DFT results

With r2SCAN+U, we obtain for CuHfF6 in I4/mmm an energy above the hull (EAH) of 39 meV per atom, a ρ_calc of 4.59 g/cc and a ΔEf with SOC of -3.221 eV/atom. Calculations on C10H11NO2S in P-1 with r2SCAN+SOC yield a spin-splitting energy ΔE (VB) of 0.00 meV, a spin-splitting coefficient αVB of 0.00 eV Å, an energy separation of the spin-split conduction bands of 0.00 meV and a coefficient α of the linear-in-k spin splitting in the conduction band of 0.00 eV Å. With DFT-r2SCAN, we obtain for digenite (Cu9S5) an interband contribution to ε2 at 3 eV of 4.8 and an interband contribution to ε2 at 5 eV of 8.1. Calculations on Sr2LaPaBi4 in P2/m with r2SCAN+rVV10 yield a theoretical Eg^dir (with SOC) of 0.18 eV. With DFT-r2SCAN, we obtain for Sc3C2Sb in P6_3/mmc a C local moment of 0.05 μ_B. Calculations on Y3Ru2Ge7 in Cmmm with DFT-r2SCAN yield an Y 4d contribution to N(EF) in states per eV per Y atom of 0.40, a Ru 4d contribution to N(EF) in states per eV per Ru atom of 0.54, a Ge 4s contribution to N(EF) in states per eV per Ge atom of 0.046 and a Ge 4p contribution to N(EF) in states per eV per Ge atom of 0.23. With DFT-r2SCAN, we obtain for SrAl4O7 in C2/c a number of 3p electrons per aluminum atom in filled states of 0.7, a mean energy of the filled aluminum 3p states measured from the valence band edge of -3.57 eV, a number of 2p electrons per oxygen atom in filled states of 5.2 and a mean energy of the filled oxygen 2p states measured from the valence band edge of -2.59 eV. Calculations on Nb3IrN in Cmcm with DFT-r2SCAN yield a g(EF) of 0.71 per eV per atom. Calculations on Ho2Co12P7 in P-6 with DFT-r2SCAN (remark: 4f levels left out) yield a theoretical Eg of 0.00 eV. Calculations on Cu6Zn6Sn in Immm with DFT-r2SCAN yield an interband contribution to ε2 at 0.5 eV of 120, an interband contribution to ε2 at 0.75 eV of 105, an interband contribution to ε2 at 1 eV of 83, an interband contribution to ε2 at 1.25 eV of 74, an interband contribution to ε2 at 1.5 eV of 50 and an interband contribution to ε2 at 2 eV of 21. With DFT-r2SCAN, we obtain for Ti6IrSn in Amm2 an average volume per atom of 17.1 A^3/atom. With r2SCAN+rVV10, we obtain for C4H5N5O4 in Pc a theoretical direct band gap of 1.76 eV. With DFT-r2SCAN, we obtain for NaRa4CuO4(CO3)2 in I-42m an electron eff. mass (ab plane) of 0.95 m_0. With r2SCAN+rVV10, we obtain for Na2In2GeSe6 in Cc an average Bader volume per Na atom of 10.6 Å³, an average Bader volume per In atom of 20.2 Å³, an average Bader volume per Ge atom of 15.1 Å³ and an average Bader volume per Se atom of 39.1 Å³. Calculations on Y2NiRuGa4 in Amm2 with DFT-r2SCAN yield an Y 4d contribution to N(EF) in states per eV per Y atom of 0.81, a Ni 3d contribution to N(EF) in states per eV per Ni atom of 0.51, a Ru 4d contribution to N(EF) in states per eV per Ru atom of 0.96, a Ga 4s contribution to N(EF) in states per eV per Ga atom of 0.052 and a Ga 4p contribution to N(EF) in states per eV per Ga atom of 0.44. Calculations on HgGaSBr in P3m1 with r2SCAN+rVV10 yield a basal-plane hole effective mass of 0.50 m_0 and a hole mass parallel to the c-axis of 1.3 m_0. Calculations on Ca2Rh3P3 in Pmmn with DFT-r2SCAN yield a ρλ figure of merit along the worst transport axis of 29.2 ×10⁻¹⁶ Ω m². Calculations on Ca3Zn2Si2 in C2/m with DFT-r2SCAN yield a bare intraband plasma frequency ħω_p of 3.27 eV, a smallest principal Drude plasma energy ħω_p of 1.98 eV, an energy of the lowest plasmon mode of 12.73 eV, a solar absorptance of an opaque sample of 52 %, a visible light transmittance of a 10 nm film of 27 % and an energy width ΔE of the hyperbolic window of 0.00 eV. With DFT-r2SCAN, we obtain for Zr6CoZn2 in P-62m a ρλ figure of merit along the worst transport axis of 27.5 ×10⁻¹⁶ Ω m². Calculations on La6Ge3I5 in C2/m with r2SCAN+rVV10 yield a C11 of 89.4 GPa, a C12 of 11.4 GPa, a C13 of 10.3 GPa, a C22 of 68.2 GPa, a C23 of 25.0 GPa and a C33 of 44.8 GPa. Calculations on Sr6RhAg in P-31c with DFT-r2SCAN yield a principal EFG component Vzz at the Sr site of -5.39 ×10²¹ V/m², an electric field gradient asymmetry η at the strontium nucleus of 0.22, a size of the Sr NMR quadrupolar coupling CQ of 39.8 MHz, a highest zero-field quadrupole resonance frequency of the Sr nuclei of 6.60 MHz, a principal EFG component Vzz at the Rh site of 0.67 ×10²¹ V/m² and an electric field gradient asymmetry η at the rhodium nucleus of 0.00. Calculations on Cs3GeTe3 in C2/c with r2SCAN+rVV10 yield a band gap pressure coefficient of -56.6 meV/GPa, a theoretical bandgap volume deformation potential αV of 0.74 eV, a theoretical volume deformation potential of the minimum direct band gap of -0.47 eV and a bulk modulus B of 13.1 GPa. With DFT-r2SCAN, we obtain for Ca3ZrRh4 in P4/mmm an average Bader volume per Ca atom of 12.6 Å³, an average Bader volume per Zr atom of 13.2 Å³ and an average Bader volume per Rh atom of 25.4 Å³. Calculations on ZnMnTi(PO4)3 in Cc with DFT-HSE06 yield a theoretical direct band gap of 2.83 eV.